Computed values

[optB88-vdW//rev-vdW-DF2] O2* dissociation to 2 O* on C2H5/Ru(10-15) at a coverage of 5.9 C2H5/nm², slab area 1.35 × 10⁻¹⁴ cm² per cell (remark: the same calculation in rev-vdW-DF2 missed its lab check on clean surfaces' barriers; it may split as it lands; the layer has a lower arrangement that the search missed; the layer rearranges into a higher form than its reference, and a lower one may exist; the search may have missed a lower arrangement of the layer): activation energy from the adsorbed reactant = 0.09 eV
[r2SCAN+rVV10//rev-vdW-DF2] CH3CC* → CH2CC* + H* on Mo(110) (remark: the same calculation in rev-vdW-DF2 missed its lab check): activation energy from the adsorbed reactant = 0.73 eV